First-principles data

nickel metaborate [C2/c, No. 15] was studied in DFT (r2SCAN) (remark: not the ground state), where its largest spin moment on one atom equals 1.705 μB. Within hybrid DFT (HSE06), a (112̄0)-oriented film of RbScS₂ (about 10 Å thick) is found to have an ionization potential of 4.79 eV. Within DFT (r2SCAN), the Sc₃IrGa₅(101̄0) surface [P6̄2m, No. 189] (22.8 Å film) is found to have a mean distance to the nearest neighbour of 2.622 Å, a distance between the film's outermost nuclei of 21.71 Å and a shortest distance between two atoms of 2.545 Å. Within DFT (r2SCAN), ordered Hf₀.₇₅Zr₀.₂₅N [C2/c, No. 15] is found to have a density of states within about 0.4 eV of the Fermi level of 0.292 states/eV per atom. Br substituting for O in Sr4IrO6 [R-3c] (1 in 24) was studied in DFT (r2SCAN), where its net spin moment of the cell equals 3 μB and its largest spin moment on one atom equals 0.525 μB. Within hybrid DFT (HSE06), the LaNi₂In(112̄0) surface [P6₃/mmc, No. 194] (11.0 Å film) (remark: doubtful: it includes the strain energy of another functional's geometry) is found to have a surface energy of 1.19 J/m². the SrZn₂In(112̄0) surface [R3m, No. 160] (6.6 Å film) was studied in rev-vdW-DF2, where its theoretical band gap equals 0.00 eV. Within hybrid DFT (HSE06), a neutral Ga monovacancy in MgLaPd₂Ga [I4̄m2, No. 119] (25-atom cell) is found to have a density of states within about 0.4 eV of the Fermi level of 0.451 states/eV per atom. Within DFT (r2SCAN), the Fe₂Ir(110) surface [C2/m, No. 12] (10.5 Å film) is found to have a density of states within about 0.2 eV of the Fermi level of 0.696 states/eV per atom, a spin polarisation near the Fermi level of -38.86 % and a largest spin moment on one atom of 3.300 μB. Cu₂AlS₃ [Cm, No. 8] was studied in AM05, where its theoretical band gap equals 0.00 eV. Within OFR2, AuBi₂As [R3m, No. 160] is found to have a density of states within about 0.4 eV of the Fermi level of 0.434 states/eV per atom. Within r2SCAN+SOC, an Au substitutional on Ag in SrAgSi [I4̄m2, No. 119] (1 in 10) (remark: doubtful: it includes the strain energy of another functional's geometry) is found to have a substitution energy of -1.02 eV. the cesium hexafluoroaurate(112̄0) surface [R3̄m, No. 166] (8.1 Å film) was studied in TM (remark: doubtful: it includes the strain energy of another functional's geometry), where its surface energy equals 0.10 J/m². A neutral Zn antisite on the Ti site (site 1 of 2) in Ti₂Ir₂Co₂ZnAl [P4̄m2, No. 115] (32-atom cell) was studied in DFT (r2SCAN), where its mean outward shift of the defect site's first shell of neighbours equals 0.001 Å and its largest shift of a host atom equals 0.024 Å. Within DFT (LDA), the neutral Ge self-interstitial in Ge₁₁C [C2, No. 5] (24-atom cell, Ge-rich) (remark: doubtful: it includes the strain energy of another functional's geometry) is found to have a formation energy of 0.74 eV. the CoNiSi(001) surface [Pnma, No. 62] (7.0 Å film) was studied in DFT (LDA) (remark: doubtful: it includes the strain energy of another functional's geometry), where its surface energy equals 2.75 J/m². Within hybrid DFT (HSE06), Cs2KNiF6 [Fm-3m] is found to have a net magnetic moment of 0.10 μB per atom. The (10-11) surface of ScCr6Ge6 [P6/mmm] (3.8 Å film) was studied in hybrid DFT (HSE06), where its work function equals 4.64 eV. Within optPBE-vdW, a (101̄0)-oriented film of Pd₂AuCuSn₄ (about 11 Å thick, with In for the outermost Sn) is found to have a work function of 4.21 eV. Within DFT-PBEsol, MoRh₂Zn [P4/mmm, No. 123] is found to have a formation energy of -0.32 eV per atom. Within DFT (r2SCAN), K₂HgTe₂ [C2/m, No. 12] is found to have a volume of 44.0 Å³ per atom. Within DFT (r2SCAN), a Se substitutional on Cl in Tl₂TiFCl₄ [P4/mmm, No. 123] (1 in 16) is found to have a net spin moment of the cell of 3 μB and a largest spin moment on one atom of 0.738 μB. Within SOGGA, Co₃NiGe₈ [C2, No. 5] is found to have a density of states within about 0.4 eV of the Fermi level of 0.361 states/eV per atom. Within DFT (r2SCAN), Ti₂NiPd₃Si₂Ge₂ [C2, No. 5] is found to have a formation energy of -0.47 eV per atom. Ga₃Al₃As₄Sb₂ [P3m1, No. 156] was studied in DFT (LDA), where its theoretical gap between filled and empty levels equals 0.000 eV. Within HSE12, a (100) film of Hf2In5 (about 10 Å thick, with Tl for the outermost In) is found to have a theoretical band gap of 0.00 eV. ordered Mg₀.₄Zn₀.₆S [Imm2, No. 44] was studied in DFT (r2SCAN), where its volume equals 20.8 Å³ per atom. In₂AlPSb₂ [Pm, No. 6] was studied in DFT (r2SCAN), where its onset of strong absorption (10 per μm) equals 1.917 eV, its reflectance at 589 nm equals 39.05 %, its refractive index at 589 nm equals 4.168, its extinction coefficient at 589 nm equals 0.803, its refractive index at 193 nm equals 0.928 and its extinction coefficient at 193 nm equals 2.268. the MgCd₂Hg₂Te₅(010) surface [Imm2, No. 44] (6.9 Å film) was studied in optB88-vdW, where its ionization potential equals 5.25 eV. Be₂ZnCdSi₄P₈ [C2, No. 5] was studied in PET-OMat-S (machine-learned potential), where its transverse speed of sound in a polycrystal equals 3.833 km/s and its elastic Debye temperature equals 476.9 K. YZrTiNi₉ [R3m, No. 160] was studied in DFT (r2SCAN), where its theoretical band gap equals 0.00 eV. Within PET-MAD-S 1.6 (machine-learned potential), the TaRuSi(010) surface [Pnma, No. 62] (5.8 Å film) is found to have a surface energy of 3.04 J/m².